Computed values

At the transition-state theory on rev-vdW-DF2//r²SCAN+rVV10 (no better than guessing on published processes) level, the initial uptake of tricarbonyl(trimethylenemethane)ruthenium after the inhibitor (dimethylamino)trimethylsilane (100 Pa; a full layer wherever it stays) on bare Ru(0001) versus 4H-SiC(0001), with one OH on each top Si atom (partial pressure of the precursor: 10 Pa) (remark: this method missed its lab check on sticking probabilities; first steps on ideal surfaces, not a film's selectivity; this approach missed its lab check on selectivity; uptake on Ru(0001) is rough; uptake on hydroxylated SiC may be too high) shows a log10(rate on Ru(0001) / rate on hydroxylated SiC) at 150 °C of 3.6, a log10(rate on Ru(0001) / rate on hydroxylated SiC) at 250 °C of 2.6 and a log10(rate on Ru(0001) / rate on hydroxylated SiC) at 350 °C of 1.9.